Calculated properties

Compound & Symmetry & Theory & Bulk modulus [GPa] \\
\hline
GeSc2Te4 & I-4, tetragonal & DFT-r2SCAN & 19 \\
Li2TlAsSe4 & I-42m, tetragonal & DFT-PBEsol & 27 \\
Cs2AlH4F & P4/mmm & DFT (LDA) & 29 \\
W5Ag & Cmmm & EAM (force field) & 255 \\
Co5NiCu10 & Amm2, orthorhombic & EAM (force field) & 129 \\
Y3RuNi2 & P4/mmm, tetragonal & DFT-PBEsol & 102 \\
Ti3Se & Cmcm & DFT-PBEsol & 139 \\
La3YSb3Bi & Immm, orthorhombic & MACE-MPA-0 (machine-learned potential) & 49 \\
MgTiIrPt & I-4m2, tetragonal & DFT-PBEsol & 197 \\
Nb4VW3 & Cmmm, orthorhombic & DFT-PBEsol & 231 \\
Ba2MgZn3Si4 & P-4m2, tetragonal & DFT-HSE06 & 60 \\
Ti2Co2Cu & P4/mbm & PET-OMat-S (machine-learned potential) & 153 \\
Co3GaIn3 & R-3m & SevenNet-l3i5 (machine-learned potential) & 119 \\
CaCo4As2 & P42/mnm, tetragonal & MACE-MPA-0 (machine-learned potential) & 138 \\
YScIn2N4 & P4mm, tetragonal & PET-MAD-S 1.6+D3(BJ) (machine-learned potential) & 173 \\
Hg3Mg6Se4S2Te3 & Cm, monoclinic & PET-OMat-S (machine-learned potential) & 41 \\
ScAu8Ga2 & P-1, triclinic & DFT-PBEsol & 143 \\
TiV2N & P4/nmm & DFT-PBEsol & 229 \\
Al2SnTe & I-42d & DFT-PBEsol & 46 \\
Zr3Rh2PdAlIn2 & Amm2, orthorhombic & MACE-MPA-0 (machine-learned potential) & 110 \\
ordered SrSe0.25Te0.75 & Cmmm, orthorhombic & DFT-PBEsol & 38 \\
Zn4STeSe2 & Pm, monoclinic & SevenNet-l3i5 (machine-learned potential) & 56 \\
Nb11W & Immm & DFT-PBEsol & 191 \\
CaAuBi2 & I4/mmm & DFT-PBEsol & 56 \\